PBE run on orthorhombic Pb3HfTi2O9 (lead hafnium titanium oxide) (space group No. 65) finished: calculated band gap = 2.00 eV
GLLB-SC run on trigonal In2GaP3 (indium gallium phosphide) (space group No. 156), biaxially strained by +0.5% in the (0001) plane finished: hole mass (harmonic mean over directions) = 0.201 m_e
PBEsol run on orthorhombic C4Ge3Si7 (space group No. 44), +3% biaxial strain in (001), no Poisson relaxation finished: density of states within about 0.4 eV of the Fermi level = 0.147 states/eV per atom, energy relative to the unstrained cell = 22.18 meV/atom, mean in-plane stress, positive in tension = 7.893 GPa
PBEsol run on trigonal CsVMo2O8 (cesium vanadium molybdenum oxide) (space group No. 164) finished: formation energy = -2.20 eV per atom
SCAN run on orthorhombic InGa3Sb4 (indium gallium antimonide) (space group No. 25) (remark: doubtful: it includes the strain energy of another functional's geometry) finished: formation energy = -0.14 eV per atom
r2SCANh run on Hg4MgSeTe4 (space group I-4), +0.75% uniaxial strain along [110] finished: calculated band gap = 0.49 eV
PBEsol run on rhombohedral Li8HfO6 (lithium hafnium oxide) (space group No. 148), biaxially strained by +2.4% in the (0001) plane finished: hole mass (harmonic mean over directions) = 1.236 m_e, energy relative to the unstrained cell = 5.674 meV/atom, mean in-plane stress, positive in tension = 4.629 GPa
PET-OMat-S (machine-learned potential) run on orthorhombic GePd2Si (space group No. 31) finished: volume = 15.8 Å³ per atom
GFN1-xTB (tight binding) run on monoclinic CGe3Si3Sn (space group No. 8), +0.75% strain applied along the [010] axis finished: volume = 20.2 Å³ per atom
LDA run on orthorhombic Na2MgSe2 (sodium magnesium selenide) (space group No. 72) finished: calculated band gap = 2.08 eV
SevenNet-0 (machine-learned potential) run on tetragonal Co2B (cobalt boride) (space group No. 140), biaxially strained by +1% in the (001) plane finished: energy relative to the unstrained cell = 1.921 meV/atom, mean in-plane stress, positive in tension = 3.432 GPa
PBE run on WGeSi (space group I4mm), +2% biaxial strain in the (001) plane finished: strain normal to the (001) plane = -0.775 %
r²SCAN run on rhombohedral PbFe2ZrO6 (lead iron zirconium oxide) (space group No. 146) finished: largest spin moment on one atom = 3.989 μB
PBEsol run on tetragonal Pd-Ni compound PdNi2 (space group No. 139) finished: volume = 11.9 Å³ per atom
rSCAN run on tetragonal STl (space group No. 140) (remark: doubtful: it includes the strain energy of another functional's geometry) finished: formation energy = -0.32 eV per atom; vs experiment: formation enthalpy -52.72 kJ/mol (298 K)
optB86b-vdW run on TiWSi4 (space group F222) finished: formation energy = -0.42 eV per atom
MACE-MPA-0 (machine-learned potential) run on B2 PdMn (space group Pm-3m) (remark: not the ground state) finished: shear modulus (Hill average) = 42.31 GPa, Young's modulus (Hill average) = 115.8 GPa, elastic constant C11 = 164.3 GPa, elastic constant C12 = 139.0 GPa, elastic constant C44 = 89.07 GPa, Poisson's ratio (Hill average) = 0.369
LDA run on orthorhombic LaTaO4 (lanthanum tantalum oxide) (space group No. 36), biaxially strained by +1.5% in the (001) plane finished: electron effective mass = 1.01 electron masses
PBE+D3(BJ) run on hexagonal ZnSnN2 (zinc tin nitride) (space group No. 187) finished: volume = 13.2 Å³ per atom
r²SCAN run on In2BP2As (space group P3m1) finished: density of states within about 0.2 eV of the Fermi level = 0.047 states/eV per atom, shear modulus (Hill average) = 20.15 GPa, Young's modulus (Hill average) = 55.38 GPa, elastic constant C11 = 84.17 GPa, elastic constant C12 = 70.25 GPa, elastic constant C13 = 45.65 GPa
MACE-MPA-0 (machine-learned potential) run on orthorhombic AlNbO4 (aluminum niobium oxide) (space group No. 30), biaxially strained by -2.25% in the (100) plane (remark: without LO-TO splitting) finished: highest zone-center phonon = 868 cm⁻¹
PBEsol run on tetragonal Ta2WCrN2 (tantalum tungsten chromium nitride) (space group No. 99) finished: formation energy = -0.88 eV per atom
PBEsol run on monoclinic Cr3MnTe4 (chromium manganese telluride) (space group No. 10) finished: formation energy = 0.04 eV per atom
LDA (VWN) run on WC-type NNb (space group No. 187) (remark: doubtful: it includes the strain energy of another functional's geometry) finished: energy relative to the wurtzite structure = -474.8 meV/atom